DFT results

With DFT (LDA), we obtain for a (110)-oriented surface of potassium tetrafluoropalladate(II) [C2/m] (thickness t = 10.0 Å) a surface energy of 0.45 J/m2.

With PET-OMat-S (machine-learned potential), we obtain for the (100) surface of SrNiGe3 [I4mm] (6.5 Å film) a surface energy of 0.72 J/m2.

Calculations on a (010)-oriented surface of Ga$_2$InAsSb$_2$ [Cm] (thickness t = 4.3 Å) with GAM (remark: doubtful: it includes the strain energy of another functional's geometry) yield a surface energy of 0.24 J/m2.

Calculations on a (11-20)-oriented surface of Pd$_3$Co$_5$ [P3m1] (thickness t = 6.5 Å) with BEEF-vdW (remark: doubtful: it includes the strain energy of another functional's geometry) yield a surface energy of 1.80 J/m2.

Calculations on a (10-10)-oriented surface of Cu$_2$NiPd [R-3m] (thickness t = 4.5 Å) with DFT-r2SCAN (remark: doubtful) yield a surface energy of 1.80 J/m2.

With DFT-PBEsol, we obtain for a (10-11)-oriented surface of SnCu$_2$P$_2$ [P-3m1] (thickness t = 8.8 Å) a surface energy of 0.59 J/m2.

Calculations on a (10-10)-oriented surface of TlLi$_2$AsI$_6$ [R-3] (thickness t = 8.3 Å) with MS2 (remark: doubtful: it includes the strain energy of another functional's geometry) yield a surface energy of 0.11 J/m2.

With DFT-r2SCAN, we obtain for a (11-20)-oriented surface of Ga$_2$In$_2$PSb$_3$ [P3m1] (thickness t = 8.7 Å) a surface energy of 0.42 J/m2.

Calculations on a (001)-oriented surface of Sc$_3$As$_2$S [Immm] (thickness t = 11.3 Å) with PET-MAD-S 1.6 (machine-learned potential) yield a surface energy of 1.55 J/m2.

With HISS, we obtain for a (110)-oriented surface of PdPtFe$_2$ [P4/mmm] (thickness t = 9.5 Å) (remark: doubtful: it includes the strain energy of another functional's geometry) a surface energy of 1.58 J/m2.

With PET-OMat-S (machine-learned potential), we obtain for a (100)-oriented surface of Zr$_5$Mg$_4$ [I4/mmm] (thickness t = 18.8 Å) a surface energy of 1.32 J/m2.

Calculations on the (11-20) surface of Cd2HgZn2Se5 [R3m] (8.3 Å film) with DFT-PBEsol yield a surface energy of 0.28 J/m2.

With DFT-r2SCAN, we obtain for a (100)-oriented surface of Pt$_2$Co$_5$ [C2/m] (thickness t = 8.0 Å) a surface energy of 2.37 J/m2.

With DFT-r2SCAN, we obtain for the (001) surface of Ti2ZnN [Cmcm] (8.3 Å film) a surface energy of 1.81 J/m2.

With DFT-HSE06, we obtain for a (11-20)-oriented surface of Au$_2$Ca$_2$PSb [P3m1] (thickness t = 6.7 Å) (remark: doubtful: it includes the strain energy of another functional's geometry) a surface energy of 0.47 J/m2.

Calculations on a (110)-oriented surface of ZrScP$_2$ [P4/mmm] (thickness t = 5.2 Å) with DFT-HSE06 (remark: doubtful: it includes the strain energy of another functional's geometry) yield a surface energy of 0.84 J/m2.

Calculations on the (110) surface of Nb5CrMn4 [P4/mmm] (8.6 Å film) with DFT-r2SCAN yield a surface energy of 2.31 J/m2.

With PET-OMat-S (machine-learned potential), we obtain for a (010)-oriented surface of Al$_2$ZnAu$_2$ [Pmmn] (thickness t = 4.3 Å) a surface energy of 0.78 J/m2.

Calculations on a (010)-oriented surface of AgPdS$_4$ [P2/c] (thickness t = 3.9 Å) with HISS (remark: doubtful: it includes the strain energy of another functional's geometry) yield a surface energy of 0.09 J/m2.

Calculations on the (100) surface of MgBeSn2As4 [I-4] (8.7 Å film) with DFT-r2SCAN yield a surface energy of 0.88 J/m2.

With DFT-HSE06, we obtain for a (001)-oriented surface of AuSr$_2$ [Pnnm] (thickness t = 11.2 Å) (remark: doubtful: it includes the strain energy of another functional's geometry) a surface energy of 0.49 J/m2.

With r2SCAN+rVV10, we obtain for a (11-20)-oriented surface of PtNiO$_3$ [R-3] (thickness t = 10.3 Å) (remark: not the ground state; doubtful: it includes the strain energy of another functional's geometry) a surface energy of 2.13 J/m2.

With SCAN, we obtain for a (010)-oriented surface of LiC$_2$HO$_2$ [P-1] (thickness t = 14.1 Å) (remark: doubtful: it includes the strain energy of another functional's geometry) a surface energy of 0.33 J/m2.

Calculations on a (100)-oriented surface of stannite HgCu$_2$GeS$_4$ (thickness t = 5.5 Å) with HSE12 (remark: doubtful: it includes the strain energy of another functional's geometry) yield a surface energy of 0.61 J/m2.